| formula | space group | system | functional | result |
|---|---|---|---|---|
| PtWTi2 | Fm-3m | - | PBEsol | formation energy -0.55 eV per atom |
| Zn2CdCaS4 | Amm2 | uniaxially strained by +1.5% along [100] | PBEsol | lowest optical phonon at the zone centre (negative if imaginary) 47.48 cm⁻¹; mean electronic relative permittivity 5.671; long-wavelength refractive index (mean over directions) 2.381 |